{"compound": "gas-phase dissociative ionization e⁻ + InCl2(OtBu) → InCl2 + OtBu⁺ (rearranged) + 2 e⁻", "method": "B2GP-PLYP-D3(BJ)//ωB97X-D3(BJ)", "remark": "not checked against measurements", "thermochemical threshold at 0 K [eV]": 8.92}
{"compound": "the gas-phase dissociative ionization e⁻ + Te(SiMe3)Cl → Te(SiMe3)⁺ + Cl + 2 e⁻", "method": "ωB97M-V//ωB97X-D3(BJ)", "remark": "not checked against measurements", "thermochemical threshold at 0 K [eV]": 10.52}
{"compound": "gas-phase dissociative ionization e⁻ + TiCp(OMe)2 → TiCp(OMe)⁺ + OCH3 + 2 e⁻", "method": "PBE0-D3(BJ)//ωB97X-D3(BJ)", "remark": "not checked against measurements", "thermochemical threshold at 0 K [eV]": 10.18}
{"compound": "gas-phase ion-pair formation e⁻ + Ni(CO)2(NCMe) → Ni(CO)(NCMe)⁻ + CO⁺ + e⁻", "system": "NCMe: acetonitrile", "method": "r²SCAN-D4//ωB97X-D3(BJ)", "remark": "not checked against measurements; the double hybrid and the other functionals disagree", "thermochemical threshold at 0 K [eV]": 14.91}
{"compound": "gas-phase electron-impact dissociative ionization e + CH2SH → HSCH⁺ + H + 2e", "system": "parent molecule: sulfanylmethyl radical", "method": "B2GP-PLYP-D3(BJ)//ωB97X-D3(BJ)", "remark": "not checked against measurements", "thermochemical threshold at 0 K [eV]": 12.32}
{"compound": "gas-phase ion-pair formation e⁻ + SrCp2 → SrCp⁺ + Cp⁻ + e⁻", "method": "PBE0-D3(BJ)//ωB97X-D3(BJ)", "remark": "not checked against measurements", "thermochemical threshold at 0 K [eV]": 6.84}
{"compound": "dissociative ionization of gaseous RhClBr into RhCl + Br⁺ + 2 e⁻ by electron impact", "method": "PBE0-D3(BJ)//ωB97X-D3(BJ)", "remark": "not checked against measurements", "thermochemical threshold at 0 K [eV]": 14.48}
{"compound": "the gas-phase dissociative electron attachment e⁻ + InH(OiPr) → In(OiPr) + H⁻", "method": "CCSD(T)//ωB97X-D3(BJ)", "remark": "not checked against measurements", "thermochemical threshold at 0 K [eV]": 0.10}
{"compound": "dissociative ionization of gaseous IrCl2Br into IrCl2 + Br⁺ + 2 e⁻ by electron impact", "method": "ωB97M-V//ωB97X-D3(BJ)", "remark": "not checked against measurements", "thermochemical threshold at 0 K [eV]": 13.52}
{"compound": "dissociative attachment of a free electron to an isolated SnI molecule to form Sn⁻ and I", "method": "r²SCAN-D4//ωB97X-D3(BJ)", "remark": "not checked against measurements", "thermochemical threshold at 0 K [eV]": 1.50}
{"compound": "gas-phase dissociative electron attachment e⁻ + GaH2(SiMe3) → GaH2 + SiMe3⁻", "method": "ωB97M-V//ωB97X-D3(BJ)", "remark": "not checked against measurements", "thermochemical threshold at 0 K [eV]": 2.06}
{"compound": "gas-phase dissociative electron attachment e⁻ + AlCpMe2 → AlMe2⁻ + Cp", "method": "r²SCAN-D4//ωB97X-D3(BJ)", "remark": "not checked against measurements", "thermochemical threshold at 0 K [eV]": 2.51}